formula; symmetry; system; observed; method; remark; result
CaF2-type nickel disilicide; -; +2% biaxial strain in the (111) plane, other dimensions held; -; GFN1-xTB (tight binding); -; frequency of the lowest Γ-point optical mode (negative values denote imaginary frequencies) 140.4 1/cm
TaNbO5; Pm; -1.5% uniaxial strain along [100]; -; PBE; -; "maximum first-shell O–neighbour separation r_max 2.211 Å; average lateral strain 0.464 %"
lead hafnium titanium oxide Pb2HfTiO6; P4mm, tetragonal; -; -; PBEsol+U; -; Debye temperature from elastic constants 317.9 K
NiCuSe2S2; P2/m; +4.5% shear strain between [010] and [100]; -; PBE; -; "average DOS within approximately ±0.2 eV of the Fermi level 0.594 states/eV per atom; strain energy 1.320 meV/atom; tangential stress 0.485 GPa"
V2Ni2O3F9; C2; -; -; r2SCAN; -; largest atomic spin magnetic moment 1.770 μ_B
intermetallic Cs4PtPd; R-3m, rhombohedral; -; -; PET-OMat-S (machine-learned potential); -; "arithmetic mean of the Voigt and Reuss shear moduli 2.61 GPa; E_Hill 7.03 GPa; elastic stiffness coefficient c11 10.88 GPa; elastic stiffness coefficient c12 5.16 GPa; elastic stiffness coefficient c13 6.81 GPa; elastic stiffness coefficient c33 10.16 GPa"
intermetallic NiCu2Al2; R3m, rhombohedral; -; -; EAM (force field); doubtful: it relaxed to a cell whose proportions differ from the given one's by over 8%; bulk modulus K 79 GPa
intermetallic CaIn2; P6_3/mmc, hexagonal; -; -; r2SCAN; -; average DOS within approximately ±0.4 eV of the Fermi level 0.140 states/eV per atom
GaAl2; P-3m1; +2.4% biaxial strain in the (0001) plane; -; r2SCAN; doubtful: the k-mesh, or the interpolation on it, may be too coarse; average volume per atom 17 Å³ per atom
WMoS4; -; sheet, +1.5% uniaxial strain in its plane, at right angles to a shortest lattice vector; -; PBE; -; "strain energy 2.782 meV/atom; uniaxial stress as force per unit width (positive for tension) 1.934 N/m"
PbAs2Se2Te2; R-3m, rhombohedral; -; -; LDA; -; bulk modulus K 44 GPa
niobium vanadium tin germanide Nb3V3SnGe; Pmm2, orthorhombic; -1.6% uniaxial strain along [010]; -; PET-OMat-S (machine-learned potential); -; average volume per atom 16 Å³ per atom
Sn3CGe2; I-4m2, tetragonal; -; -; LDA; -; average volume per atom 24 Å³ per atom
Si3GePb2; F222, orthorhombic; on the lattice of Si3GeSn2; -; PBE; -; average DOS within approximately ±0.2 eV of the Fermi level 0.445 states/eV per atom
Li2GeMoO6; R-3, rhombohedral; at 8 GPa; -; r2SCAN; -; m_h* (harmonic average over directions) 1.797 m0
Ga2AlAs2Sb; Cm; -2.25% uniaxial strain along [001]; -; PBE; -; calculated direct gap E_g,dir 0.439 eV
lanthanum cerium bromide LaCeBr6; P-6, hexagonal; -2% uniaxial strain along [11-20]; -; PET-OMat-S (machine-learned potential); -; average volume per atom 32 Å³ per atom
hafnium niobium nitride HfNbN2; C2/m, monoclinic; -; -; r2SCAN; -; average DOS within approximately ±0.2 eV of the Fermi level 0.206 states/eV per atom
Te2MoO9; P4/mmm, tetragonal; -; -; LDA; -; average DOS within approximately ±0.4 eV of the Fermi level 0.153 states/eV per atom
GaAlO3; R32; +1% biaxial strain in the (0001) plane; -; PBEsol; -; "unit-cell parameter a 4.945 Å; unit cell dimension c 13.15 Å; ρ 5.177 g cm⁻³; average nearest-neighbor distance 1.909 Å; smallest first-neighbour distance of aluminum 1.885 Å; maximum first-shell Al–neighbour separation r_max 1.991 Å"
PbGeCTe; -; sheet, +2% biaxial strain in its plane; -; LDA; doubtful; work function 3.8 eV
sodium lithium aluminum oxide Na3LiAl4O8; C2, monoclinic; -; -; MACE-MPA-0 (machine-learned potential); -; frequency of the lowest Γ-point optical mode (negative values denote imaginary frequencies) 72.30 1/cm
trimolybdenum phosphide (Mo3P); I-42m, tetragonal; -2.25% uniaxial strain along [001], other dimensions held; -; PBEsol; -; "average nearest-neighbor distance 2.435 Å; smallest first-neighbour distance of phosphorus 2.418 Å; maximum first-shell P–neighbour separation r_max 2.475 Å"
Cu2PbGeS4; I-4, tetragonal; -; Cu2PbGeS4 (phase not stated): band gap 1.55 eV (trigonal); HSE06; -; calculated E_gap 1.4 eV